Simulation summary

When hexagonal WSeTe in P6$_3$mc, hexagonal is calculated with r²SCAN+D3(BJ), the calculated band gap is 0.93 eV. We ran PET-OMat-S (machine-learned potential) on monoclinic Sr$_2$NiPdSe$_4$ in C2/m, monoclinic and found that its volume is 25.7 Å³ per atom. When orthorhombic Sn$_3$GeSi$_2$ in C222, orthorhombic is calculated with HSE06 hybrid DFT, the calculated band gap is 0.75 eV. When trigonal NaMgSbCl$_6$ in P312, trigonal is calculated with MACE-MPA-0+D3(BJ) (machine-learned potential), the lowest optical phonon at the zone centre (negative if imaginary) is 44.14 cm⁻¹. We ran PBEsol+SOC on tetragonal americium oxychloride (AmOCl) in P4/nmm, tetragonal (ε_[110] = +2.25%, uniaxial) and found that its largest spin moment on one atom is 5.652 μB and its largest orbital moment on one atom, in size is 1.494 μB. When trigonal Ga$_3$AlPAs$_3$ in P3m1, trigonal (under biaxial strain of -1% in the (10-10) plane) is calculated with B3PW91, the calculated band gap is 1.98 eV. When a sheet of Sn2SSe (+2.25% biaxial strain in its plane) is calculated with PBE0@PBE, the calculated band gap is 2.04 eV. When orthorhombic YPd in Cmcm, orthorhombic (lattice parameters set to YCu values) is calculated with r2SCAN meta-GGA, the bulk modulus is 104 GPa.